Simulation summary

LaNaOSe (P4/nmm, no. 129) by optB88-vdW -> calculated lowest direct bandgap 2.803 eV
MnOsSi₄ (P4/mmm, no. 123) by DFT-PBEsol -> calculated E_g 0.0 eV